DFT results

formula & case & functional & remark & result \\
\hline
tin–platinum neutral-atom pair in isolation & lowest electronic state found, relative to the separate atoms & scalar-relativistic ωB97M-V & not checked against measurements; lacks spin-orbit coupling, which matters here & pair interaction energy at an interatomic distance of 1.8 Å 4.474 eV; pair interaction energy at an interatomic distance of 2 Å -1.415 eV; pair interaction energy at an interatomic distance of 2.2 Å -3.400 eV \\
an isolated pair of neutral Be and Pb atoms & lowest electronic state found, relative to the separate atoms & scalar-relativistic ωB97M-V & not checked against measurements; lacks spin-orbit coupling, which matters here & pair interaction energy at an interatomic distance of 1.4 Å 11.11 eV; pair interaction energy at an interatomic distance of 1.5 Å 7.352 eV; pair interaction energy at an interatomic distance of 1.6 Å 4.671 eV; pair interaction energy at an interatomic distance of 1.8 Å 1.434 eV; pair interaction energy at an interatomic distance of 2 Å -0.089 eV; pair interaction energy at an interatomic distance of 2.2 Å -0.699 eV \\
boron–cadmium neutral-atom pair in isolation & lowest electronic state found, relative to the separate atoms & scalar-relativistic Hartree-Fock & not checked against measurements & pair interaction energy at an interatomic distance of 1.5 Å 6.242 eV; pair interaction energy at an interatomic distance of 1.6 Å 4.280 eV; pair interaction energy at an interatomic distance of 1.8 Å 1.983 eV; pair interaction energy at an interatomic distance of 2 Å 0.687 eV; pair interaction energy at an interatomic distance of 2.2 Å 0.174 eV \\
iron–thallium neutral-atom pair in isolation & lowest electronic state found, relative to the separate atoms & scalar-relativistic ωB97M-V & not checked against measurements; lacks spin-orbit coupling, which matters here & pair interaction energy at an interatomic distance of 1.6 Å 15.16 eV; pair interaction energy at an interatomic distance of 1.8 Å 6.104 eV; pair interaction energy at an interatomic distance of 2 Å 1.928 eV; pair interaction energy at an interatomic distance of 2.2 Å 0.109 eV; pair interaction energy at an interatomic distance of 2.4 Å -0.603 eV \\
an isolated pair of neutral Cu and Rb atoms & lowest electronic state found, relative to the separate atoms & scalar-relativistic ωB97M-V & not checked against measurements & pair interaction energy at an interatomic distance of 0.25 Å 10883.9 eV; pair interaction energy at an interatomic distance of 0.3 Å 7110.4 eV; pair interaction energy at an interatomic distance of 0.35 Å 4715.8 eV; pair interaction energy at an interatomic distance of 0.4 Å 3279.2 eV; pair interaction energy at an interatomic distance of 0.45 Å 2356.1 eV; pair interaction energy at an interatomic distance of 0.5 Å 1716.1 eV \\
carbon–lutetium neutral-atom pair in isolation & lowest electronic state found, relative to the separate atoms & scalar-relativistic PBE0 & not checked against measurements & pair interaction energy at an interatomic distance of 0.2 Å 6869.8 eV; pair interaction energy at an interatomic distance of 0.25 Å 4163.6 eV; pair interaction energy at an interatomic distance of 0.3 Å 2706.1 eV; pair interaction energy at an interatomic distance of 0.35 Å 1826.7 eV; pair interaction energy at an interatomic distance of 0.4 Å 1262.2 eV; pair interaction energy at an interatomic distance of 0.45 Å 893.1 eV \\
titanium–tantalum neutral-atom pair in isolation & lowest electronic state found, relative to the separate atoms & scalar-relativistic ωB97M-V & not checked against measurements & pair interaction energy at an interatomic distance of 0.3 Å 9012.4 eV; pair interaction energy at an interatomic distance of 0.35 Å 6003.9 eV; pair interaction energy at an interatomic distance of 0.4 Å 4095.6 eV; pair interaction energy at an interatomic distance of 0.45 Å 2850.9 eV; pair interaction energy at an interatomic distance of 0.5 Å 2035.7 eV; pair interaction energy at an interatomic distance of 0.6 Å 1108.4 eV \\
neon–zinc neutral-atom pair in isolation & lowest electronic state found, relative to the separate atoms & scalar-relativistic LDA & not checked against measurements & pair interaction energy at an interatomic distance of 2.8 Å -0.007 eV; pair interaction energy at an interatomic distance of 3 Å -0.023 eV \\
boron–iodine neutral-atom pair in isolation & lowest electronic state found, relative to the separate atoms & scalar-relativistic ωB97M-V & not checked against measurements; the basis may hold a barely bound electron too tightly & pair interaction energy at an interatomic distance of 0.15 Å 8752.4 eV \\
an isolated pair of neutral Kr and Pd atoms & lowest electronic state found, relative to the separate atoms & scalar-relativistic Hartree-Fock & not checked against measurements & pair interaction energy at an interatomic distance of 0.3 Å 10044.0 eV; pair interaction energy at an interatomic distance of 0.35 Å 6778.0 eV; pair interaction energy at an interatomic distance of 0.4 Å 4815.9 eV; pair interaction energy at an interatomic distance of 0.45 Å 3401.6 eV; pair interaction energy at an interatomic distance of 0.5 Å 2433.1 eV; pair interaction energy at an interatomic distance of 0.6 Å 1354.5 eV \\
an isolated pair of neutral N and Se atoms & lowest electronic state found, relative to the separate atoms & scalar-relativistic ωB97M-V & not checked against measurements & pair interaction energy at an interatomic distance of 1.5 Å -3.098 eV \\
sulfur–arsenic neutral-atom pair in isolation & lowest electronic state found, relative to the separate atoms & scalar-relativistic r²SCAN & not checked against measurements & pair interaction energy at an interatomic distance of 1.1 Å 56.98 eV; pair interaction energy at an interatomic distance of 1.2 Å 35.72 eV; pair interaction energy at an interatomic distance of 1.3 Å 21.09 eV; pair interaction energy at an interatomic distance of 1.4 Å 11.26 eV; pair interaction energy at an interatomic distance of 1.5 Å 4.818 eV; pair interaction energy at an interatomic distance of 1.6 Å 0.734 eV \\
cesium–bismuth neutral-atom pair in isolation & lowest electronic state found, relative to the separate atoms & scalar-relativistic r²SCAN & not checked against measurements; lacks spin-orbit coupling, which matters here & pair interaction energy at an interatomic distance of 1.2 Å 179.9 eV; pair interaction energy at an interatomic distance of 1.3 Å 124.0 eV; pair interaction energy at an interatomic distance of 1.4 Å 86.75 eV; pair interaction energy at an interatomic distance of 1.5 Å 61.18 eV; pair interaction energy at an interatomic distance of 1.6 Å 43.26 eV; pair interaction energy at an interatomic distance of 1.8 Å 21.50 eV \\
palladium–antimony neutral-atom pair in isolation & lowest electronic state found, relative to the separate atoms & scalar-relativistic Hartree-Fock & not checked against measurements & pair interaction energy at an interatomic distance of 0.35 Å 8927.0 eV; pair interaction energy at an interatomic distance of 0.4 Å 6169.2 eV; pair interaction energy at an interatomic distance of 0.45 Å 4466.5 eV; pair interaction energy at an interatomic distance of 0.5 Å 3330.3 eV; pair interaction energy at an interatomic distance of 0.6 Å 1902.9 eV; pair interaction energy at an interatomic distance of 0.7 Å 1095.3 eV \\
scandium–thallium neutral-atom pair in isolation & lowest electronic state found, relative to the separate atoms & scalar-relativistic LDA & not checked against measurements; lacks spin-orbit coupling, which matters here & pair interaction energy at an interatomic distance of 1.6 Å 16.15 eV; pair interaction energy at an interatomic distance of 1.8 Å 6.627 eV; pair interaction energy at an interatomic distance of 2 Å 2.112 eV; pair interaction energy at an interatomic distance of 2.2 Å -0.119 eV; pair interaction energy at an interatomic distance of 2.4 Å -1.293 eV; pair interaction energy at an interatomic distance of 2.6 Å -1.796 eV \\
cobalt–niobium neutral-atom pair in isolation & lowest electronic state found, relative to the separate atoms & scalar-relativistic Hartree-Fock & not checked against measurements & pair interaction energy at an interatomic distance of 0.6 Å 991.5 eV; pair interaction energy at an interatomic distance of 0.7 Å 534.9 eV; pair interaction energy at an interatomic distance of 0.8 Å 297.1 eV; pair interaction energy at an interatomic distance of 0.9 Å 172.6 eV; pair interaction energy at an interatomic distance of 1 Å 104.4 eV; pair interaction energy at an interatomic distance of 1.1 Å 64.61 eV \\
chromium–cobalt neutral-atom pair in isolation & lowest electronic state found, relative to the separate atoms & scalar-relativistic MP2 & not checked against measurements & pair interaction energy at an interatomic distance of 0.6 Å 550.8 eV; pair interaction energy at an interatomic distance of 0.7 Å 296.4 eV; pair interaction energy at an interatomic distance of 0.8 Å 167.7 eV; pair interaction energy at an interatomic distance of 0.9 Å 96.11 eV; pair interaction energy at an interatomic distance of 1 Å 53.12 eV \\
neon–nickel neutral-atom pair in isolation & lowest electronic state found, relative to the separate atoms & scalar-relativistic Hartree-Fock & not checked against measurements & pair interaction energy at an interatomic distance of 1.6 Å 3.365 eV; pair interaction energy at an interatomic distance of 1.8 Å 1.813 eV; pair interaction energy at an interatomic distance of 2 Å 1.103 eV; pair interaction energy at an interatomic distance of 2.2 Å 0.710 eV; pair interaction energy at an interatomic distance of 2.4 Å 0.462 eV; pair interaction energy at an interatomic distance of 2.6 Å 0.299 eV \\
potassium–cobalt neutral-atom pair in isolation & lowest electronic state found, relative to the separate atoms & scalar-relativistic LDA & not checked against measurements & pair interaction energy at an interatomic distance of 0.2 Å 9661.6 eV; pair interaction energy at an interatomic distance of 0.25 Å 6007.8 eV; pair interaction energy at an interatomic distance of 0.3 Å 3872.9 eV; pair interaction energy at an interatomic distance of 0.35 Å 2589.5 eV; pair interaction energy at an interatomic distance of 0.4 Å 1803.5 eV; pair interaction energy at an interatomic distance of 0.45 Å 1306.5 eV \\
aluminum–strontium neutral-atom pair in isolation & lowest electronic state found, relative to the separate atoms & scalar-relativistic PBE0 & not checked against measurements & pair interaction energy at an interatomic distance of 1.1 Å 75.57 eV; pair interaction energy at an interatomic distance of 1.2 Å 52.52 eV; pair interaction energy at an interatomic distance of 1.3 Å 36.35 eV; pair interaction energy at an interatomic distance of 1.4 Å 25.36 eV; pair interaction energy at an interatomic distance of 1.5 Å 17.93 eV; pair interaction energy at an interatomic distance of 1.6 Å 12.88 eV \\
aluminum–manganese neutral-atom pair in isolation & lowest electronic state found, relative to the separate atoms & scalar-relativistic r²SCAN & not checked against measurements & pair interaction energy at an interatomic distance of 1.6 Å 3.966 eV; pair interaction energy at an interatomic distance of 1.8 Å 1.059 eV; pair interaction energy at an interatomic distance of 2 Å -0.256 eV; pair interaction energy at an interatomic distance of 2.2 Å -0.722 eV \\
chlorine–selenium neutral-atom pair in isolation & lowest electronic state found, relative to the separate atoms & scalar-relativistic LDA & not checked against measurements & pair interaction energy at an interatomic distance of 0.2 Å 10733.1 eV; pair interaction energy at an interatomic distance of 0.25 Å 6580.3 eV; pair interaction energy at an interatomic distance of 0.3 Å 4260.6 eV; pair interaction energy at an interatomic distance of 0.35 Å 2908.7 eV; pair interaction energy at an interatomic distance of 0.4 Å 2080.8 eV; pair interaction energy at an interatomic distance of 0.45 Å 1535.4 eV \\
argon–rhodium neutral-atom pair in isolation & lowest electronic state found, relative to the separate atoms & scalar-relativistic MP2 & not checked against measurements & pair interaction energy at an interatomic distance of 1.3 Å 29.41 eV; pair interaction energy at an interatomic distance of 1.4 Å 19.06 eV; pair interaction energy at an interatomic distance of 1.5 Å 12.24 eV; pair interaction energy at an interatomic distance of 1.6 Å 7.740 eV; pair interaction energy at an interatomic distance of 1.8 Å 2.816 eV; pair interaction energy at an interatomic distance of 2 Å 0.870 eV \\
an isolated pair of neutral Se and I atoms & lowest electronic state found, relative to the separate atoms & scalar-relativistic MP2 & not checked against measurements & pair interaction energy at an interatomic distance of 0.8 Å 543.2 eV; pair interaction energy at an interatomic distance of 0.9 Å 335.6 eV; pair interaction energy at an interatomic distance of 1 Å 214.8 eV; pair interaction energy at an interatomic distance of 1.1 Å 141.8 eV; pair interaction energy at an interatomic distance of 1.2 Å 95.23 eV; pair interaction energy at an interatomic distance of 1.3 Å 64.06 eV \\
argon–barium neutral-atom pair in isolation & lowest electronic state found, relative to the separate atoms & scalar-relativistic MP2 & not checked against measurements & pair interaction energy at an interatomic distance of 1.5 Å 34.78 eV; pair interaction energy at an interatomic distance of 1.6 Å 25.11 eV; pair interaction energy at an interatomic distance of 1.8 Å 13.21 eV; pair interaction energy at an interatomic distance of 2 Å 6.897 eV; pair interaction energy at an interatomic distance of 2.2 Å 3.549 eV; pair interaction energy at an interatomic distance of 2.4 Å 1.819 eV \\
an isolated pair of neutral Ge and Hg atoms & lowest electronic state found, relative to the separate atoms & scalar-relativistic PBE0 & not checked against measurements & pair interaction energy at an interatomic distance of 0.8 Å 545.8 eV; pair interaction energy at an interatomic distance of 0.9 Å 339.8 eV; pair interaction energy at an interatomic distance of 1 Å 214.3 eV; pair interaction energy at an interatomic distance of 1.1 Å 134.6 eV; pair interaction energy at an interatomic distance of 1.2 Å 84.97 eV; pair interaction energy at an interatomic distance of 1.3 Å 54.05 eV \\
scandium–lutetium neutral-atom pair in isolation & lowest electronic state found, relative to the separate atoms & scalar-relativistic PBE0 & not checked against measurements & pair interaction energy at an interatomic distance of 0.7 Å 599.7 eV; pair interaction energy at an interatomic distance of 0.8 Å 354.7 eV; pair interaction energy at an interatomic distance of 0.9 Å 214.8 eV; pair interaction energy at an interatomic distance of 1 Å 133.6 eV; pair interaction energy at an interatomic distance of 1.1 Å 85.32 eV; pair interaction energy at an interatomic distance of 1.2 Å 55.29 eV \\
germanium–osmium neutral-atom pair in isolation & lowest electronic state found, relative to the separate atoms & scalar-relativistic Hartree-Fock & not checked against measurements & pair interaction energy at an interatomic distance of 0.35 Å 8386.7 eV; pair interaction energy at an interatomic distance of 0.4 Å 5708.9 eV; pair interaction energy at an interatomic distance of 0.45 Å 4021.2 eV; pair interaction energy at an interatomic distance of 0.5 Å 2890.9 eV; pair interaction energy at an interatomic distance of 0.6 Å 1512.7 eV; pair interaction energy at an interatomic distance of 0.7 Å 830.9 eV \\
potassium–gallium neutral-atom pair in isolation & lowest electronic state found, relative to the separate atoms & scalar-relativistic LDA & not checked against measurements & pair interaction energy at an interatomic distance of 0.5 Å 1116.5 eV; pair interaction energy at an interatomic distance of 0.6 Å 596.0 eV; pair interaction energy at an interatomic distance of 0.7 Å 344.4 eV; pair interaction energy at an interatomic distance of 0.8 Å 214.4 eV; pair interaction energy at an interatomic distance of 0.9 Å 140.0 eV; pair interaction energy at an interatomic distance of 1 Å 93.25 eV \\
hydrogen–calcium neutral-atom pair in isolation & lowest electronic state found, relative to the separate atoms & scalar-relativistic r²SCAN & not checked against measurements & pair interaction energy at an interatomic distance of 0.6 Å 42.14 eV; pair interaction energy at an interatomic distance of 0.7 Å 26.30 eV; pair interaction energy at an interatomic distance of 0.8 Å 16.98 eV; pair interaction energy at an interatomic distance of 0.9 Å 11.12 eV; pair interaction energy at an interatomic distance of 1 Å 7.182 eV; pair interaction energy at an interatomic distance of 1.1 Å 4.385 eV \\
hydrogen–gold neutral-atom pair in isolation & lowest electronic state found, relative to the separate atoms & scalar-relativistic Hartree-Fock & not checked against measurements & pair interaction energy at an interatomic distance of 0.7 Å 40.42 eV; pair interaction energy at an interatomic distance of 0.8 Å 22.53 eV; pair interaction energy at an interatomic distance of 0.9 Å 12.22 eV; pair interaction energy at an interatomic distance of 1 Å 6.144 eV; pair interaction energy at an interatomic distance of 1.1 Å 2.530 eV; pair interaction energy at an interatomic distance of 1.2 Å 0.407 eV \\
rubidium–palladium neutral-atom pair in isolation & lowest electronic state found, relative to the separate atoms & scalar-relativistic LDA & not checked against measurements & pair interaction energy at an interatomic distance of 0.3 Å 10214.6 eV; pair interaction energy at an interatomic distance of 0.35 Å 6912.6 eV; pair interaction energy at an interatomic distance of 0.4 Å 4911.3 eV; pair interaction energy at an interatomic distance of 0.45 Å 3456.9 eV; pair interaction energy at an interatomic distance of 0.5 Å 2480.7 eV; pair interaction energy at an interatomic distance of 0.6 Å 1388.4 eV \\